Crystal, System, Method, Remark, s-like net spin within the atom's PAW radius [electrons], p-projected spin density integrated over the atomic PAW sphere [electrons], n_d↑ − n_d↓ in the atom's PAW sphere [electrons]
low-density a-InGaZnO4 (ρ = 5.53 g/cm³), "Ga atom (neighbours O at 1.85, 1.87, 1.87 and 1.88 Å; nearest metal In at 2.93 Å; 3.9 Å from the defect) at an O vacancy holding two H (charge +1; as two H on metals; the missing O was bonded to 1 Ga and 2 Zn; nearest metals Zn at 1.8 Å, Ga at 2.2 Å, Zn at 2.5 Å, Zn at 3.3 Å and Ga at 3.7 Å)", HSE06 on r2SCAN geometries, a learned potential made the glass; the structure isn't a minimum in HSE06; this form is never the stable one in HSE06, -0.001, -0.002, 0.002